DFT results

## In<sub>3</sub>AlP<sub>2</sub>As<sub>2</sub> (space group No. 8)
GGA-PBE results
volume per atom: 26.3 Å3/atom